First-principles data

1. hydrogen-terminated silicon (110) surface with one H on each topmost atom, one impact of a neutral 25 eV Ar atom, incident along the normal, aimed at a point 0.1 Å from the highest Si atom, on a line that passes 0.91 Å from H 1.2 Å above the top and 0.10 Å from Si at the top, slab at 0 K, depths below the host's highest atom, negative above it: r2SCAN molecular dynamics (remark: one trajectory, not a mean) distance from the projectile to its nearest atom (at 58.4 fs) 2.52 Å, distance from the projectile to its nearest atom (at 92 fs) 3.01 Å, distance from the projectile to its nearest atom (at 153.1 fs) 2.52 Å, distance from the projectile to its nearest atom (at 189.8 fs) 2.51 Å, distance from the projectile to its nearest atom (at 227.1 fs) 2.59 Å, distance from the projectile to its nearest atom (at 292.1 fs) 3.10 Å
2. amorphous SiO2 with 4.1 nm⁻² Si-CH3, one impact of a neutral 35 eV Ar atom, incident along the normal, on a line that passes 0.98 Å from H 1.2 Å above the top and 1.54 Å from H 1.4 Å above the top, slab at 0 K, depths below the host's highest atom, negative above it: r2SCAN molecular dynamics (remark: one trajectory, not a mean; a learned potential made the glass) distance from the projectile to its nearest atom (at 36.3 fs) 1.91 Å, distance from the projectile to its nearest atom (at 40.5 fs) 1.83 Å, distance from the projectile to its nearest atom (at 91.6 fs) 2.66 Å, distance from the projectile to its nearest atom (at 221.8 fs) 2.54 Å, distance from the projectile to its nearest atom (at 327.3 fs) 2.40 Å, distance from the projectile to its nearest atom (at 485.2 fs) 3.42 Å
3. initially bare monoclinic HfO2(-111), after adding 5.3 HF per nm², one impact of a neutral 25 eV Ar atom, incident along the normal, on a line that passes 1.68 Å from H 0.8 Å below the top and 1.51 Å from O 1.7 Å below the top, slab at 0 K, depths below the host's highest atom, negative above it: r2SCAN molecular dynamics (remark: one trajectory, not a mean) distance from the projectile to its nearest atom (at 1.2 fs) 3.13 Å, distance from the projectile to its nearest atom (at 7.1 fs) 2.60 Å, distance from the projectile to its nearest atom (at 13 fs) 2.14 Å, distance from the projectile to its nearest atom (at 18.9 fs) 1.89 Å, distance from the projectile to its nearest atom (at 26.2 fs) 1.82 Å, distance from the projectile to its nearest atom (at 31.7 fs) 1.60 Å
4. β-Si3N4(0001) surface with 6.0 OH/nm² and 6.0 NH/nm², one impact of a neutral 25 eV Ar atom, incident along the normal, aimed at a point 0.1 Å from the highest Si atom, on a line that passes 0.96 Å from O 1.2 Å above the top and 1.84 Å from H 1.1 Å above the top, slab at 0 K, depths below the host's highest atom, negative above it: r2SCAN molecular dynamics (remark: one trajectory, not a mean) distance from the projectile to its nearest atom (at 38.8 fs) 1.81 Å, distance from the projectile to its nearest atom (at 61.3 fs) 1.97 Å, distance from the projectile to its nearest atom (at 79.3 fs) 1.70 Å, distance from the projectile to its nearest atom (at 94.2 fs) 1.94 Å, distance from the projectile to its nearest atom (at 107.4 fs) 2.02 Å, distance from the projectile to its nearest atom (at 120.9 fs) 2.89 Å
5. clean (0001) surface of ruthenium, one impact of a neutral 15 eV Ar atom, incident along the normal, on a line that passes 0.77 Å from Ru at the top and 1.30 Å from Ru 2.0 Å below the top, slab at 0 K, depths below the host's highest atom, negative above it: r2SCAN molecular dynamics (remark: one trajectory, not a mean) distance from the projectile to its nearest atom (at 64.8 fs) 2.45 Å, distance from the projectile to its nearest atom (at 76.3 fs) 2.89 Å, distance from the projectile to its nearest atom (at 87.5 fs) 3.40 Å, distance from the projectile to its nearest atom (at 109.7 fs) 4.11 Å, distance from the projectile to its nearest atom (at 120.8 fs) 4.53 Å